First-principles data

amorphous phase of InGaZnO₄ (3 K/ps quench), O atom (bonded to 2 In and 1 Ga; 3.74 Å from the defect) at interstitial H (charge +1; as a hydroxyl; nearest metals In at 2.3 Å, Zn at 2.4 Å, Zn at 2.4 Å, Ga at 2.7 Å and In at 2.8 Å); HSE06 on r²SCAN geometries (remark: such values missed their lab check; a learned potential made the glass; includes a lasting rearrangement of the glass); ¹⁷O quadrupole coupling constant (C_Q) 4.22 MHz